Computed values

PW91 predicts that Na(001) (Pm-3n, no. 223) (10.8 Å thick film) has a D(E) averaged from about 0.2 eV below to about 0.2 eV above E_F of 0.532 states/eV per atom.
PBEsol predicts that GeMn(001) (P213, no. 198) (4.7 Å thick film) (remark: doubtful) has a D(E) averaged from about 0.2 eV below to about 0.2 eV above E_F of 0.605 states/eV per atom.
PBEsol gives rock-salt SSc(001) (Fm-3m, no. 225) (12.9 Å thick film) a D(E) averaged from about 0.2 eV below to about 0.2 eV above E_F of 0.511 states/eV per atom.
RPBE gives HfSe2SnTe2 (P2/m, no. 10) a D(E) averaged from about 0.2 eV below to about 0.2 eV above E_F of 0.400 states/eV per atom.
LDA gives AlCu (P4/mmm, no. 123) a D(E) averaged from about 0.2 eV below to about 0.2 eV above E_F of 0.328 states/eV per atom and an average v_F of 9.678 10⁵ m/s.
PBE gives the (10-10) surface of TiS (P63/mmc) (5.6 Å film) a D(E) averaged from about 0.2 eV below to about 0.2 eV above E_F of 0.651 states/eV per atom.
PW91 gives a (001) film of Co2Ni2Cu (about 12 Å thick (on the ordered crystal's own axes), with Pt for the outermost Co) a D(E) averaged from about 0.2 eV below to about 0.2 eV above E_F of 1.333 states/eV per atom, a spin polarization around the Fermi energy of -50.95 % and a largest local magnetic moment (spin contribution) of 1.694 Bohr magnetons.
PBEsol gives ordered NiGe0.5Si0.5 (Pmm2, no. 25) a D(E) averaged from about 0.2 eV below to about 0.2 eV above E_F of 0.308 states/eV per atom and an average v_F of 5.837 10⁵ m/s.
PBE gives BCo (Pnma, no. 62) (remark: doubtful) a D(E) averaged from about 0.2 eV below to about 0.2 eV above E_F of 0.173 states/eV per atom.
PBE gives ordered RuGe0.5Si0.5(100) (Pmn21, no. 31) (8.9 Å thick film) a D(E) averaged from about 0.2 eV below to about 0.2 eV above E_F of 0.818 states/eV per atom.
PBE+D3(BJ) predicts that a sheet of BaZrTe6 (Amm2) (1 layer) has a D(E) averaged from about 0.2 eV below to about 0.2 eV above E_F of 0.384 states/eV per atom.
MS2 predicts that a two-dimensional crystal of S4TaW (Cm, no. 8) (N = 2 layers) has a D(E) averaged from about 0.2 eV below to about 0.2 eV above E_F of 0.422 states/eV per atom.
PBE predicts that a two-dimensional crystal of NbPdSe6Ta (Cm, no. 8) (N = 2 layers) has a D(E) averaged from about 0.2 eV below to about 0.2 eV above E_F of 0.180 states/eV per atom.
PBEsol gives a (111)-cut slab of Zr (roughly 10 angstroms thick) a D(E) averaged from about 0.2 eV below to about 0.2 eV above E_F of 1.580 states/eV per atom.
optB88-vdW gives a (110)-cut slab of O2Si (ca. 9 Å thick, outermost oxygen exchanged for selenium) (remark: doubtful) a D(E) averaged from about 0.2 eV below to about 0.2 eV above E_F of 0.149 states/eV per atom.
PBEsol predicts that N4Ta3W(100) (Imm2, no. 44) (7.3 Å thick film) has a D(E) averaged from about 0.2 eV below to about 0.2 eV above E_F of 0.496 states/eV per atom.
PBE+D3(BJ) predicts that S6Ta2W (Cm, no. 8) has a D(E) averaged from about 0.2 eV below to about 0.2 eV above E_F of 0.531 states/eV per atom.
rev-vdW-DF2 gives a two-dimensional crystal of PtTe (R-3m, no. 166) (1 ML) a D(E) averaged from about 0.2 eV below to about 0.2 eV above E_F of 0.581 states/eV per atom.
PBE predicts that CrMoO4(100) (Cmmm, no. 65) (9.7 Å thick film) (remark: not the ground state) has a D(E) averaged from about 0.2 eV below to about 0.2 eV above E_F of 0.476 states/eV per atom, a spin polarization around the Fermi energy of 69.47 % and a largest local magnetic moment (spin contribution) of 2.743 Bohr magnetons.
PBEsol gives GeSbZr(100) (P4/nmm, no. 129) (5.7 Å thick film) (remark: doubtful) a D(E) averaged from about 0.2 eV below to about 0.2 eV above E_F of 0.696 states/eV per atom.
r2SCAN predicts that a (110)-cut slab of Ru2TaTi (roughly 9 angstroms thick) has a D(E) averaged from about 0.2 eV below to about 0.2 eV above E_F of 0.655 states/eV per atom.
PBE predicts that β1-NiZn(110) (5.7 Å thick film) has a D(E) averaged from about 0.2 eV below to about 0.2 eV above E_F of 0.424 states/eV per atom.
PBE predicts that IrO4Rh (Cmmm, no. 65) has a D(E) averaged from about 0.2 eV below to about 0.2 eV above E_F of 0.517 states/eV per atom.
PBEsol predicts that MoNbW(100) (Fmm2, no. 42) (4.8 Å thick film) has a D(E) averaged from about 0.2 eV below to about 0.2 eV above E_F of 1.412 states/eV per atom.
PBEsol gives AlInNSb (P3m1, no. 156) a D(E) averaged from about 0.2 eV below to about 0.2 eV above E_F of 0.241 states/eV per atom.
revPBE+D3(BJ) predicts that CuGeLi2(110) (F-43m, no. 216) (8.5 Å thick film) has a D(E) averaged from about 0.2 eV below to about 0.2 eV above E_F of 0.386 states/eV per atom.
r²SCAN+SOC gives SbTeTh(100) (P4/nmm, no. 129) (10.9 Å thick film) a D(E) averaged from about 0.2 eV below to about 0.2 eV above E_F of 0.420 states/eV per atom.
r2SCAN predicts that φ-AgIn2(101) (I4/mcm, no. 140) (6.6 Å thick film) has a D(E) averaged from about 0.2 eV below to about 0.2 eV above E_F of 0.479 states/eV per atom.
LDA gives the (11-20) surface of NbWCN (P3m1) (4.4 Å film) a D(E) averaged from about 0.2 eV below to about 0.2 eV above E_F of 0.803 states/eV per atom.
PBEsol gives CCrS (Pmn21, no. 31) (remark: doubtful: the cell's symmetry or starting geometry may have kept it from a lower structure) a D(E) averaged from about 0.2 eV below to about 0.2 eV above E_F of 0.643 states/eV per atom.
r²SCAN+D3(BJ) gives a sheet of Sn2S2SeTe (Cm) (2 layers) a D(E) averaged from about 0.2 eV below to about 0.2 eV above E_F of 0.212 states/eV per atom.
PBEsol gives PdPtSbSn(11-20) (P3m1, no. 156) (8.2 Å thick film) a D(E) averaged from about 0.2 eV below to about 0.2 eV above E_F of 0.565 states/eV per atom.